Simulation summary

Formula & Symmetry & Theory & Mean distance from the O site to its 2 nearest neighbours [Å] \\
\hline
C$_{20}$H$_{8}$O$_{2}$ & P2$_{1}$/c & HSE06+D3 & 1.421 \\